Compound & Symmetry & System & Theory & Remark & Result \\
\hline
YCdAsO & P4/nmm, No. 129 & - & DFT (r2SCAN) & - & directional harmonic mean hole mass ⟨1/m$_{h}$*⟩⁻¹ 0.406 m₀; Voigt–Reuss–Hill shear modulus 32.35 GPa; Young's modulus (Voigt–Reuss–Hill average) 85.12 GPa; C$_{11}$ 167.0 GPa; C$_{12}$ 43.22 GPa \\
Cs2ScI5 & P4/mmm & -1.5% uniaxial strain along [001] & MS-PBEl & doubtful & directional harmonic mean hole mass ⟨1/m$_{h}$*⟩⁻¹ 1.250 m₀ \\